Computed values

TASK run on an O vacancy with 2 N in place of 2 O beside it near the interface of amorphous SiO2 on amorphous InGaZnO4 (model 2), 6.6 Å into the amorphous InGaZnO4 from interface 1 (remark: one site in one model; the glass itself may hold the carrier; involves a charge at which two N have bonded as N2 or its anion; the defect moves or rebonds away from this site; includes a wider rearrangement of the stack; an unsure charge correction; the same calculation in HSE06 missed its lab check) finished: defect level (+6/+2) above EV of a-InGaZnO4 = 1.63 eV